{"formula": "GeSiCSn", "sg": "R3m", "xc": "rev-vdW-DF2", "formation energy [eV/atom]": 0.2}
{"formula": "WMoPt2", "sg": "Pm", "case": "+4.5% uniaxial strain along [001]", "xc": "PET-MAD-S 1.6 (machine-learned potential)", "energy relative to the unstrained cell [meV/atom]": 25.35, "uniaxial stress, positive in tension [GPa]": 11.21}
{"formula": "HfSiN2", "sg": "P4/mmm", "xc": "PBE", "remark": "without LO-TO splitting", "highest zone-center phonon frequency [cm-1]": 506}
{"formula": "AlBiSc₂O₆", "sg": "P6̄m2", "xc": "TPSS", "hole mass (harmonic mean over directions) [m_e]": 0.903}